Calculated properties

r²SCAN on HSE06 geometries gives Nb on Hf's site next to Zr on Hf's site in monoclinic HfO2 (P21/c) (charge -1, spin 1, about C1 symmetry, nucleus: Zr with 7 O at 1.99 to 2.28 Å, part of the defect, 3.92 Å from the atom with the most spin) a local spin population from Voronoi analysis of 0.028 electrons.

PBEsol on HSE06 geometries gives P incorporated on the C sublattice next to vanadium incorporated on the Si sublattice in 4H-silicon carbide (4H polytype, charge +1, spin 1/2, on the quasi-cubic site of C and the quasi-cubic site of Si, about Cs symmetry, nucleus: Si with 4 C at 1.86 to 1.89 Å, 3.22 Å from the atom with the most spin, mean of 2 alike) a local spin population from Voronoi analysis of 0.006 electrons.